Calculated properties

Q: What does DFT (PBE) give for Ta5Al3C (space group P63/mcm, No. 193)?
A: The magnetization M is 0.00 Bohr magnetons per atom.

Task: estimate the r2SCAN meta-GGA result for MnFeCrS4 (space group Imma, No. 74).
Answer: largest site-resolved magnetic moment 3.94 μB, μ_0M_s 0.28 T and energy advantage of parallel spin alignment over the best alternative arrangement -275 meV per magnetic atom

Task: estimate the HSE06 hybrid DFT result for Cs2GeI3Cl3 (space group R3m, No. 160).
Answer: cell volume per atom 40.5 Å³/atom

Q: What does r2SCAN+rVV10 give for Ba2SnTe3 (space group Imm2)?
A: The mass per unit volume is 5.35 g/cm^3, the decomposition energy ΔEd (compound minus competing phases) is 50 meV/atom and the cohesion energy is 4.02 eV atom⁻¹.

Q: What does DFT (PBE) give for Os2ZrSi (space group Fm-3m, No. 225)?
A: The ΔEf is -0.37 eV atom⁻¹.

Q: What does r2SCAN+rVV10 give for CsSnAs (space group C2/m, No. 12)?
A: The cell volume per atom is 35.7 Å³/atom.

Task: estimate the r2SCAN meta-GGA result for HgPaO2(PO4) (space group P4/nmm, No. 129) (treated as non-magnetic).
Answer: calculated min. direct gap 3.68 eV

Q: What does an optimally tuned hybrid with spin-orbit coupling give for rubidium cadmium bromide (space group Pnma, No. 62)?
A: The calculated electronic band gap is 5.87 eV.

Task: estimate the DFT (PBE) result for Mn3Fe2Si3 (space group P63/mcm, No. 193).
Answer: mass per unit volume 6.48 g/cm^3, decomposition energy ΔEd (compound minus competing phases) 53 meV/atom, cohesion energy 4.76 eV atom⁻¹ and density of states at the Fermi energy 0.87 per eV per atom

Task: estimate the r2SCAN+U result for Sr2Co2O5 (space group I-42m, No. 121).
Answer: calculated min. direct gap 2.21 eV

Task: estimate the r2SCAN meta-GGA result for YbAs2O4Cl (space group P21/c, No. 14).
Answer: ΔEf -1.95 eV atom⁻¹

Q: What does HSE06 hybrid DFT give for Cu4TiO4 (space group Immm, No. 71)?
A: The ΔEf is -1.31 eV atom⁻¹.

Q: What does a study of an altermagnet's splitting in HSE06 (with r2SCAN's k-mesh correction) give for CsAg2F5 (space group C2/c, No. 15) (remark: from a coarse k-mesh)?
A: The HSE06 mean altermagnetic band splitting is 0.046 eV.

Task: estimate the r2SCAN+rVV10 result for Gd2OBr2 (space group P-3m1).
Answer: largest site-resolved magnetic moment 6.99 μB, μ_0M_s 0.00 T, abs((N_↑ − N_↓)/(N_↑ + N_↓)) at EF 0.0 % and energy advantage of parallel spin alignment over the best alternative arrangement -50 meV per magnetic atom

Task: estimate the r2SCAN meta-GGA result for Y(SeH)Se (space group P21/m).
Answer: cell volume per atom 21.9 Å³/atom

Q: What does DFT (PBE) give for CsLi2Sb (space group Pmmn)?
A: The ΔEf is -0.58 eV atom⁻¹.

Q: What does r2SCAN+U give for KGe2V3O9 (space group Cmcm, No. 63) (remark: the magnetic order is undecided)?
A: The largest site-resolved magnetic moment is 1.48 μB, the μ_0M_s is 0.00 T and the energy advantage of parallel spin alignment over the best alternative arrangement is 0.0 meV per magnetic atom.

Task: estimate the DFT (PBE) result for U3BC3 (space group P4/nmm).
Answer: magnetization M 0.23 Bohr magnetons per atom

Q: What does r2SCAN meta-GGA give for B2As (space group C2/m, No. 12)?
A: The mass per unit volume is 4.07 g/cm^3, the decomposition energy ΔEd (compound minus competing phases) is 11 meV/atom and the cohesion energy is 5.24 eV atom⁻¹.

Q: What does DD-r2SCANH with spin-orbit coupling give for Rb2Sr(O2)2 (space group Ibam)?
A: The difference between the lowest direct and fundamental band gaps (E_dir − Eg) in DD-r2SCANH is 0.14 eV.

Q: What does r2SCAN meta-GGA give for WMoC (space group Pmn21, No. 31)?
A: The calculated electronic band gap is 0.00 eV.

Q: What does RPBE give for ordered CuTe0.5S1.5 (space group Cm, No. 8) (compare: mixture)?
A: The RPBE equilibrium volume is 34.50 Å³/atom and the energy of formation E_f at the RPBE level is -0.074 eV atom⁻¹.

Q: What does r2SCAN meta-GGA give for LiCaC2N (space group P1)?
A: The calculated electronic band gap is 2.90 eV.

Q: What does r2SCAN meta-GGA give for NbSn12 (space group Cmmm, No. 65)?
A: The cell volume per atom is 27.6 Å³/atom.

Task: estimate the r2SCAN meta-GGA result for Co2SiO4 (space group Fd-3m).
Answer: ΔEf -1.89 eV atom⁻¹
When Co2SiO4 (Pnma) is measured, the formation enthalpy is -353 kcal/mol, or -2.19 eV/atom (single crystal, 298 K).

Task: estimate the r2SCAN+U+rVV10 result for cesium vanadium trichloride (space group P63/mmc, No. 194).
Answer: largest site-resolved magnetic moment 2.44 μB, μ_0M_s 0.00 T and energy advantage of parallel spin alignment over the best alternative arrangement -120 meV per magnetic atom
In the lab, CsVCl3 (P63/mmc) shows an ordered moment of 1.97 μB (CsNiCl3 type, for V).

Q: What does r2SCAN meta-GGA give for Mn3CP (space group I4/mcm)?
A: The mass per unit volume is 6.09 g/cm^3, the decomposition energy ΔEd (compound minus competing phases) is 90 meV/atom, the cohesion energy is 4.40 eV atom⁻¹ and the density of states at the Fermi energy is 0.42 per eV per atom.

Q: What does HSE06 hybrid DFT give for KAgV2O6 (space group C2/c, No. 15)?
A: The calculated min. direct gap is 3.48 eV.

Task: estimate the r2SCAN+rVV10 result for rubidium germanium iodide (space group Pna21, No. 33).
Answer: magnetization M 0.00 Bohr magnetons per atom

Q: What does DFT (PBE) give for TaNb2Sn (space group Ama2, No. 40)?
A: The ΔEf is -0.13 eV atom⁻¹.

Q: What does DFT (PBE) give for hafnium disulfide (space group P63mc, No. 186)?
A: The cell volume per atom is 26.7 Å³/atom.

Task: estimate the DFT (PBEsol) result for NpGa6 (space group P4/nbm, No. 125).
Answer: energy to promote an f electron to empty band states (Hubbard-I limit) 1.2 eV